DFT results

Within r²SCAN+rVV10, OH adsorbed on chlorinated α-Al2O3(0001), with 5.1 terminal Cl and 5.1 bridging OH per nm² (coverage 0.73 per nm², intact) is found to have a shortest bond from adsorbate O to surface Al of 1.77 Å and a largest change in O-H bond length on adsorption of -0.009 Å.